Calculated properties

Formula	Space group	System	Theory	Result
rhombohedral Sr3Lu4O9	R32	-	r2SCAN meta-GGA	V/N 15 Å³ per atom
monoclinic BaMg3(P2O7)2	P2_1/c	300 K	r2SCAN meta-GGA	phonon frequency below which 50% of the heat is carried 56 cm-1; phonon frequency below which 90% of the heat is carried 207 cm-1
monoclinic CaGeSe2	Pm	-	HSE06 hybrid DFT	clamped-ion dielectric permittivity ε(∞) 10.1; optical index n 3.17; refractive index anisotropy (Δn) 0.553; optical reflectivity at photon energies below E_g 0.271; electronic part of the polarisability (α_el) 18.0 Å³ per formula unit
rhombohedral CaCrTi(PO4)3	R3c	300 K	r²SCAN+U	frequency at which the normalised accumulated lattice thermal conductivity for 100 nm crystallites reaches 50% 108 cm-1; frequency at which the normalised accumulated lattice thermal conductivity for 100 nm crystallites reaches 90% 309 cm-1